[HSE06] tetragonal Na₂GeN₂ (space group #122): calculated smallest direct gap = 3.10 eV, crystal density = 3.89 g/cm³